Simulation summary

| formula | space group | system | functional | result |
|---|---|---|---|---|
| Cd₂SiS₄ | I-42m | temperature: 300, mass of: S, mass: 79.8 | Boltzmann equation in r2SCAN, with S's mass set to 79.8 | share of the lattice thermal conductivity that is tunnelling between modes at 300 K by the Boltzmann equation in r2SCAN, with one element's mass changed 2.62 %; share of the heat-carrying phonons' scattering that is by four-phonon collisions at 300 K by the Boltzmann equation in r2SCAN, with one element's mass changed 18.2 %; free path beyond which half of the heat is carried at 300 K by the Boltzmann equation in r2SCAN, with one element's mass changed 89.7 nm; lattice thermal conductivity along a at 300 K by the Boltzmann equation in r2SCAN, with one element's mass changed 2.67 W/(m K); lattice thermal conductivity along b at 300 K by the Boltzmann equation in r2SCAN, with one element's mass changed 2.67 W/(m K); lattice thermal conductivity along c at 300 K by the Boltzmann equation in r2SCAN, with one element's mass changed 4.14 W/(m K) |
| LaGaGeH | P3m1 | - | Boltzmann equation in r2SCAN+rVV10 | share of the lattice thermal conductivity that is tunnelling between modes at 300 K by the Boltzmann equation in r2SCAN 3.52 %; mean width of the phonons, as a share of their frequency, at 300 K by the Boltzmann equation in r2SCAN 2.56 % |